According to r2SCAN with HSE06 band edges, a film of Ir3Ru on Al2O3 (remark: a learned potential made the glass; doubtful) has a ΦBp of 3.373 eV.

At the r2SCAN with HSE06 band edges level, a film of Sr3La on Al2O3 (remark: a learned potential made the glass; doubtful) shows a ΦBp of 5.016 eV.

At the r2SCAN with hybrid band edges level, amorphous Dy0.9Si0.1O1.33N0.15 on 4H-SiC (remark: a learned potential made the glass; this method failed a lab check: barrier for electrons; 4f levels left out) shows a conduction band offset of Dy0.9Si0.1O1.33N0.15 with respect to 4H-SiC of 0.303 eV.

At the r2SCAN+rVV10 level, K2S(111) [Fm-3m] covered by MoSi2(110) [I4/mmm] shows a d_min (film–substrate) of 3.19 Å and an interface dipole Δ of 1.60 eV.